Simulation summary

Bi_ads on free-standing monolayer penta-PdSe2; r2SCAN+rVV10; q at E_F = E_VBM + E_g/2 0.00 e
substitutional In on the Sn site in freestanding 1T-SnS2 monolayer; HSE; q at E_F = E_VBM + E_g/2 -1 e; most positive thermodynamically stable charge 1 e; minimum stable charge state -1 e
S-substitutional Ti in freestanding ML 2H-WS2; r2SCAN+rVV10; q at E_F = E_VBM + E_g/2 0.00 e
Mo-substitutional Co in freestanding ML 2H-MoS2; HSE; q at E_F = E_VBM + E_g/2 0.00 e; most positive thermodynamically stable charge 1 e; minimum stable charge state -1 e
Fe adatom on free-standing phosphorene; HSE; q at E_F = E_VBM + E_g/2 0.00 e; most positive thermodynamically stable charge 1 e; minimum stable charge state 0.00 e
C_B–H_ad complex in free-standing monolayer h-BN; HSE; q at E_F = E_VBM + E_g/2 0.00 e; one and only stable charge state 0.00 e
Se_ad on free-standing puckered single-layer GeSe; r2SCAN+rVV10; q at E_F = E_VBM + E_g/2 0.00 e
Se-substitutional Hf in freestanding ML 2H-WSe2; r2SCAN+rVV10; q at E_F = E_VBM + E_g/2 0.00 e